[PBEsol ΔSCF on r²SCAN+rVV10 geometries] bare CoSi2(111), ending in a Si-Co-Si trilayer, surface Co atom (bonded to 7 Si, and to S of the adsorbate; 0.3 Å below the adsorbate-free surface's top heavy atom) beside intact adsorbed EtSH, coverage 0.91 per nm² (remark: its lab check passed, but had no case like this): Co 2p3/2 binding energy shift relative to the substrate peak = -0.13 eV
[rev-vdW-DF2//r²SCAN+rVV10] native oxide of molybdenum, modeled as amorphous MoO₃ with 4.1 OH per nm², reaction Hf(NMe2)4 → Hf(NMe2)3* + NMe2* (Hf(NMe2)4 = tetrakis(dimethylamido)hafnium) at a full inhibitor layer of acetic acid (bound by AcOH + OH* → C2H3O2* + H2O; 4.1 per nm²), 1.46 nm² surface unit cell (remark: not checked against measurements; a lower path may exist; from a constrained structure, not a true saddle; includes a rearrangement of the surface; one patch of a glass that a learned potential made; other bonds change too; the reference layer relaxed to a lower form): surface reaction barrier starting from the adsorbed state = 0.26 eV
[CCSD(T)//ωB97X-D3(BJ)] the gas-phase dissociative electron attachment e⁻ + n-C5H12 → CH3CHCH2CH2CH3⁻ + H, parent molecule: pentane (remark: not checked against measurements): minimum energy thermochemically required for the reaction at 0 K = 4.27 eV
[RPBE] 2-atom Ru cluster on the Co(0001) surface, lowest-energy geometry found, no chemical reaction with the support (remark: the same calculation in r2SCAN+rVV10 missed its lab check): energy gain per atom on clustering of isolated adatoms (positive if clustering is favorable) = 0.16 eV, adatom detachment energy (one atom, final state an isolated adatom) = 0.33 eV, excess energy per atom relative to the bulk metal = 1.63 eV, average energy per atom needed to remove all atoms of the cluster from the surface to vacuum as free atoms = 4.35 eV
[PBEsol + Boltzmann transport with a constant mean free path] Ca3Ni4Ga4 (I-43m), r2SCAN structure (remark: not checked against measurements): orbital magnetoresistance with the field perpendicular to the current (three-axis average, field × mean free path = 100 T nm) = 2.9 %, orbital magnetoresistance with the field perpendicular to the current (three-axis average, field × mean free path = 1000 T nm) = 86 %, ordinary (orbital) longitudinal magnetoresistance averaged over three axes at a field–mean-free-path product of 100 T nm = 1.5 %, ordinary (orbital) longitudinal magnetoresistance averaged over three axes at a field–mean-free-path product of 1000 T nm = 22 %
[rev-vdW-DF2//r²SCAN+rVV10] amorphous AlOF, reaction AlH2* + F* + SiH4(g) → AlH3* + SiH3F(g) at a top Al atom (originally bonded to 4 F and 2 O), 1.39 nm² cell of a rebuilt version of the surface (remark: not checked against measurements; a state may be metastable; one site of one small amorphous model): reaction energy ΔE for taking up the ligand = 2.14 eV
[r²SCAN ΔSCF] sinoite (N₂OSi₂), antisite O on the N sublattice (O_N), charge -1, atom: Si with 2 O at 1.70 to 1.71 Å, 2 N at 1.83 to 1.85 Å and 1 Si at 2.49 Å, 1.4 Å from the defect (remark: such values missed their lab check; the frozen core may make Si's shifts 10 to 20% too large): Si 2p core-level shift relative to the perfect crystal = -1.18 eV, initial-state contribution to the Si 2p core-level shift relative to the perfect crystal = -0.76 eV, core-hole screening component of the silicon 2p XPS chemical shift vs. the defect-free crystal = -0.42 eV
[r²SCAN+rVV10] O vacancy near the interface between monoclinic HfO₂(001) and amorphous SiO₂, HfO₂ on top, 1.5 Å into the monoclinic HfO2 from interface 1, total charge 0, reaction: the O vacancy + H2 → 2 H on its cations (remark: one path at one site in one model; the H2 is bound to the site; the start was held apart, and is no minimum; not checked against measurements): energy of the initial state with respect to the neutral site plus free H₂ = -0.27 eV
[HSE06 on r²SCAN+rVV10 geometries] perovskite SrTiO3, (111) film clamped to the lattice of SrIrO3, space group Cc (remark: not checked against measurements): computed band-gap energy = 3.54 eV
[rev-vdW-DF2//r²SCAN+rVV10] HBr adsorbed on Ge(100)-(2×1), with one OH and one H on each dimer, and every OH on the same side of the row, coverage 0.78 per nm², intact (remark: not checked against measurements; at best metastable, as a reacted form is lower in r2SCAN+rVV10): adsorption energy E_ads (negative = exothermic) = -0.29 eV
[r²SCAN on HSE06 geometries] β-Si3N4 (P63/m), N on Si's site, charge 0, spin 1/2, about C1 symmetry, nucleus: N with 2 Si at 1.64 Å, 2.31 Å from the atom with the most spin: ¹⁴N nuclear quadrupole coupling constant = -1.48 MHz, N↑ − N↓ in the atom's Voronoi cell = 0.192 electrons
[HSE06] substitutional Cu at the In site with added H near the interface between amorphous Al₂O₃ and bixbyite In₂O₃(001), 3.7 Å away from interface 1, within the bixbyite In₂O₃ (remark: one site in one model; this method missed its lab check): isotropic 63Cu hyperfine splitting constant of the atom bearing the most spin density, in the 0 charge state = -400.8 MHz